With DFT-r2SCAN, we obtain for cleavage fracture on (01-12) planes in Bi (space group R-3m) (A7 crystal structure, cut where the interlayer distance is 3.07 Å) a traction (at a rigid opening of 1.05 Å) of 5.00 GPa, a traction (at a rigid opening of 1.4 Å) of 3.36 GPa, a traction (at a rigid opening of 1.9 Å) of 1.68 GPa, a traction (at a rigid opening of 2.6 Å) of 0.55 GPa and a traction (at a rigid opening of 3.6 Å) of 0.12 GPa.